DFT results

According to PBEsol on HSE06 geometries, the Be_Ga-S_O associate in monoclinic gallium oxide (charge 0, spin 1/2, on the Ga site with 4 O at a mean 1.84 Å and the O site with 3 Ga at a mean 1.91 Å, about Cs symmetry, nucleus: S with 1 Be at 2.17 Å and 2 Ga at 2.32 Å, part of the defect and with the most spin) (remark: this charge is never the stable one; the isotropic part lacks core polarization) has a ³³S hfcc a_iso of 19.4 MHz and an anisotropic ³³S hyperfine parameter b (A∥ = a + 2b) of 62.3 MHz.
According to hybrid DFT (HSE06), the S_N-V_N associate in c-boron nitride (charge +1, spin 1/2, about Cs symmetry, nucleus: S with 4 B at 1.79 to 1.87 Å, part of the defect, 2.95 Å from the atom with the most spin) (remark: a lower, rearranged state exists; the isotropic part lacks core polarization) has a ³³S hfcc a_iso of 8.88 MHz and an anisotropic ³³S hyperfine parameter b (A∥ = a + 2b) of 2.10 MHz.